First-principles data

AcBr2I(001) surface in Cmcm, film 9.5 angstroms in thickness / HSE / computed direct band gap: 4.307 eV
V2MoCr in Fm-3m, (110) surface, 8.4 Å film / r²SCAN / work function Φ: 4.72 eV
In3Ga3PSb5 in Pmm2, neutral In vacancy (next to 4 Sb), 24-atom cell / TASK / density of states N(E) averaged over approximately E_F ± 0.4 eV: 0.305 states/eV per atom
AlBiSe, sheet / HSE / CBM depth below vacuum: 3.04 eV
CsNaPH in P3m1 / HSE / E_f: -0.37 eV atom⁻¹
MnPd3Al4 in P4/mmm / GGA-PBEsol / density of states N(E) averaged over approximately E_F ± 0.4 eV: 0.493 states/eV per atom / spin polarization around the Fermi energy: -33.37 % / largest local magnetic moment (spin contribution): 1.397 μ_B
LaBiO4, (001) film, thickness ≈ 10 Å, indices referred to the ordered cell, S substituted for the outermost O / vdW-DF-cx / VBM depth below vacuum: 5.94 eV
Ir2Co in C2/m / PBEsol+DMFT / maximum dynamically screened moment of a d shell in the paramagnetic state: 0.605 μ_B / largest instantaneous d-electron local moment: 1.595 μ_B
Li3TaO4 in C2/m, neutral Ta vacancy, 48-atom cell / PBEsol+SOC / net spin magnetisation per cell: 4.993 μ_B / largest local magnetic moment (spin contribution): 0.839 μ_B / maximum on-site orbital magnetic moment (absolute value): 0.012 μ_B
ordered Ba0.5Sr0.5(111) surface in Fd-3m, film 11.0 angstroms in thickness / GGA-PBEsol / work function Φ: 2.53 eV
MgTiNi(100) surface in P4/nmm, film 7.5 angstroms in thickness / PET-OMat-S (machine-learned potential) / surface formation energy: 1.59 J/m^2
Y4Ni3RuGa in Cm / mBEEF / density of states N(E) averaged over approximately E_F ± 0.4 eV: 0.707 states/eV per atom